Calculated properties

DFT-r2SCAN gives MgAu7Al2 [I4/mmm] a gold 5d density of states at the Fermi energy per eV per gold atom of 0.074 and an aluminum 3p density of states at the Fermi energy per eV per aluminum atom of 0.39.

DFT-r2SCAN predicts that NiPd2Au [P4/mmm] has a DOS at EF with SOC of 0.77 per eV per atom.

r2SCAN+rVV10 gives NSe2 [P1] a CBM effective mass of 0.71 m0.

r2SCAN+rVV10 predicts that Sr2PdBi2 [C2/m] has a worst-axis ρ0λ of 51.7 ×10⁻¹⁶ Ω m².

r2SCAN+rVV10 predicts that BaGdCuSe3 [Cmcm] has a VBM-referenced center of mass of the occupied Cu 3d partial DOS of -1.80 eV, a 4p-projected electron count per Se site in the occupied bands of 5.0 and a VBM-referenced center of mass of the occupied Se 4p partial DOS of -2.62 eV.

DFT-r2SCAN gives Ag2In4Ga [C2/m] a real part of the dielectric constant at a wavelength of 633 nm of -30 and an absorptive part ε2 of the complex permittivity for 633 nm light of 22.

r2SCAN+rVV10 predicts that Cd3AsCl3 [Pnma] has a hydrostatic pressure coefficient of the energy gap of 7.1 meV/GPa, a theoretical volume deformation potential of the band gap aV of -0.26 eV, a theoretical logarithmic volume derivative of the minimum direct bandgap of 0.08 eV and an incompressibility K of 36.4 GPa.

DFT-HSE06 gives NiPt3Se8 [R-3m] a theoretical energy gap of 0.00 eV.

DFT-r2SCAN predicts that Zr2Rh2In3 [C2/m] has an average Bader volume per Zr atom of 15.7 Å^3, an average Bader volume per Rh atom of 22.4 Å^3 and an average Bader volume per In atom of 21.0 Å^3.

DFT-r2SCAN predicts that Pm6UO12 [R-3] has a splitting of the top two valence bands of 0.00 eV.

r2SCAN+rVV10 gives C6H10MnN8O [P-1] a 3d-projected electron count per Mn site in the occupied bands of 5.2, a VBM-referenced center of mass of the occupied Mn 3d partial DOS of -2.11 eV, a 2p-projected electron count per C site in the occupied bands of 2.7, a VBM-referenced center of mass of the occupied C 2p partial DOS of -6.34 eV, a 2p-projected electron count per O site in the occupied bands of 5.1 and a VBM-referenced center of mass of the occupied O 2p partial DOS of -5.75 eV.

DFT-r2SCAN predicts that LaRu2Zn2B [P4/mmm] has a K0 of 135 GPa.

DFT-r2SCAN gives Y2Ag2In [P4/mbm] a density of states at the Fermi energy of 0.78 per eV per atom.

DFT-r2SCAN predicts that W4MoCr5 [P4/mmm] has an intensity reflection coefficient at 450 nm of 60 %, an intensity reflection coefficient at 550 nm of 58 %, an intensity reflection coefficient at 633 nm of 57 % and an intensity reflection coefficient at 650 nm of 57 %.

DFT-r2SCAN gives Ta3Ru4Ge [Pmmm] a volume per atom of 15.2 Å³/atom.

DFT-r2SCAN predicts that La2ScNiIr2Sn3 [Amm2] has a DOS at EF with SOC of 0.46 per eV per atom.

r2SCAN+rVV10 predicts that Rb2LiCmBr6 [Fm-3m] has a total magnetization of 7 μB per formula unit and a saturation magnetisation μ_0M_s of 0.25 T.

DFT-HSE06 gives BaGeB2S6 [P1] a theoretical Eg^dir of 3.75 eV and a theoretical SOC-corrected band gap of 3.56 eV.

DFT-r2SCAN gives BaMg2Ag2 [I4/mmm] a bare Drude plasma energy of 4.66 eV, a smallest principal value of unscreened ħω_p of 3.77 eV, a lowest plasmon energy ħω_pl of 7.95 eV, a negative of the ratio of the real to the imaginary part of the permittivity at 633 nm of 1.2, a fraction of incident sunlight absorbed by an opaque specimen of 26 % and a visible light transmission (VLT) through a 10 nm film of 39 %.

r2SCAN+rVV10 shifted to the HSE06 gap predicts that Rb2Te [P63/mmc] has a static refractive index n(0) of 2.06, a high-frequency dielectric constant ε∞ of 4.23, an optical constant n at 589 nm of 2.21, an optical birefringence (λ → ∞) of 0.053, a Δn(589 nm) of 0.053 and a direct-transition absorption onset at α = 1 × 10⁴ cm⁻¹ of 2.80 eV.

DFT-r2SCAN predicts that K2Li2ZrO4 [C2/m] has a ΔE_hull of 1 meV per atom, a cohesive energy of 4.89 eV per atom and a calculated density of 3.53 g/cm³.

DFT-r2SCAN gives TaPd6Cu [P4/mmm] a closest Ta–Pd contact distance of 2.73 angstrom, a smallest palladium–palladium separation d_min of 2.74 angstrom and a closest Pd–Cu contact distance of 2.75 angstrom.

r2SCAN+rVV10 shifted to the HSE06 gap predicts that Cs2NaTlCl4 [P2/m] has a n (λ = 589 nm, E nearly ⊥ ab) of 1.75, a real part of the refractive index for E ∥ b at 589 nm of 1.75 and a n (λ = 589 nm, E at 9° to a) of 1.76.

DFT-r2SCAN predicts that Ti6GaC4 [Cmcm] has a real part of the dielectric constant at a wavelength of 633 nm of 7.3 and an absorptive part ε2 of the complex permittivity for 633 nm light of 20.